[PBE0-D3(BJ)] gas-phase reaction GeH2Br2 → GeH2Br + Br: Ge-Br bond length to the leaving ligand in the reactant = 2.291 Å, sum of Wiberg-Mayer bond orders to the leaving ligand = 0.94, relaxed stretching force constant of the bond being broken = 214 N/m, net Bader charge on the leaving group in the reactant = -0.47 e, vertical bond dissociation energy, electronic energy only = 352 kJ/mol